Computed values

SnPbGe5Se5Te2 (Imm2) by r2SCAN meta-GGA (remark: doubtful: the cell and its end members may not have kept one structure) -> E_mix (ref. Sn2Ge5Se5Te2 and Pb2Ge5Se5Te2, both Imm2) -0.823 meV atom⁻¹